| Crystal | Symmetry | Case | Functional | Remark | Result |
|---|---|---|---|---|---|
| Ca3Zn2As4 | C2/m | Mg substituting for Zn, 1 in 8 | DFT-r2SCAN | - | electronic density of states near the Fermi level (within about 0.4 eV) 0.113 states/eV per atom |
| BaMgAu2Ga | I-4m2 | neutral Au vacancy, 25-atom cell | HSE03 | - | electronic density of states near the Fermi level (within about 0.4 eV) 0.478 states/eV per atom |
| Ta2Mn3Ge | R-3m | - | r2SCAN+rVV10 | - | electronic density of states near the Fermi level (within about 0.4 eV) 0.730 states/eV per atom; near-E_F spin polarization 9.44 %; maximum local spin moment 1.957 μB |
| monoclinic WSn3S5Se3 | #8 | V_Se^0 defect (site 2 of 3), cell size N_atoms = 24 | DFT-PBEsol | - | electronic density of states near the Fermi level (within about 0.4 eV) 0.114 states/eV per atom |
| trigonal Nb3TiC2Ge2 | #156 | Ti_Nb^0 defect (site 2 of 3), cell size N_atoms = 32 | DFT-PBEsol | - | electronic density of states near the Fermi level (within about 0.4 eV) 0.476 states/eV per atom |
| Ti3Ru8Al5 | I4mm | - | DFT-r2SCAN | - | electronic density of states near the Fermi level (within about 0.4 eV) 0.644 states/eV per atom |
| monoclinic Ta2ZnBr6 | #12 | - | r2SCAN+D3(BJ) | doubtful: the average over energy may be far from the value at the Fermi level itself, and can even change the other way | electronic density of states near the Fermi level (within about 0.4 eV) 0.391 states/eV per atom |
| rhombohedral Ca2Ta25C27 | #166 | long dopant–dopant distance | DFT-r2SCAN | - | electronic density of states near the Fermi level (within about 0.4 eV) 0.280 states/eV per atom |
| triclinic Cd6TeSe5 | #1 | - | DFT (LDA) | - | electronic density of states near the Fermi level (within about 0.4 eV) 0.076 states/eV per atom |
| hexagonal NiCu | #194 | V_Cu^0 defect, cell size N_atoms = 36 | BEEF-vdW | - | electronic density of states near the Fermi level (within about 0.4 eV) 1.211 states/eV per atom |
| rhombohedral SrIrNiZn | #160 | - | TM | - | electronic density of states near the Fermi level (within about 0.4 eV) 0.675 states/eV per atom |
| monoclinic BaSbAs2 | #12 | H_i^0 defect, cell size N_atoms = 32 | r2SCAN+SOC | - | electronic density of states near the Fermi level (within about 0.4 eV) 0.235 states/eV per atom |